r2SCAN predicts that GaSb:Sn (F-43m, [Sn] = 1.1×10²¹ cm⁻³, 6.25% of the Ga sublattice) (periodic dopant array, charge state q = 0, cell fixed to the undoped r2SCAN+rVV10 lattice, no SOC) (remark: not checked against measurements) has a ratio of doped to pristine band group velocity at the Fermi level, with supercell folding corrected for of 1.01, a spectral weight of the band crossing EF after unfolding of 86 %, a tin admixture in the band at the Fermi energy of 8.4 % and a site-projected band weight at the Fermi surface (replaced atom, before doping) of 2.9 %. LAK on r²SCAN geometries predicts that InSb (F-43m) with Ge on 6.25% of the Sb sites (9.0×10²⁰ cm⁻³) (periodic array of neutral dopants, at the undoped r2SCAN+rVV10 lattice, no spin-orbit coupling) (remark: not checked against measurements) has a ratio of doped to pristine band group velocity at the Fermi level, with supercell folding corrected for of 1.01, a spectral weight of the band crossing EF after unfolding of 94 %, a germanium admixture in the band at the Fermi energy of 5.8 % and a site-projected band weight at the Fermi surface (replaced atom, before doping) of 4.8 %.